Calculated properties

cubic Pd₂CuAs in Fm3̄m, neutral Pd-on-As antisite defect, periodic cell with 32 atoms; r2SCAN; electronic DOS in a window of about ±0.4 eV centered on the Fermi energy: 0.486 states/eV per atom
Ti2TaNbC3 in R3m; HSE06; electronic DOS in a window of about ±0.4 eV centered on the Fermi energy: 0.451 states/eV per atom
monoclinic ordered PtS₁.₂₅Te₀.₇₅ in Pm; r2SCAN; electronic DOS in a window of about ±0.4 eV centered on the Fermi energy: 0.214 states/eV per atom
rhombohedral Mg₃Rh₃In in R3̄m, neutral In-on-Mg antisite defect, periodic cell with 28 atoms; r2SCAN; electronic DOS in a window of about ±0.4 eV centered on the Fermi energy: 0.262 states/eV per atom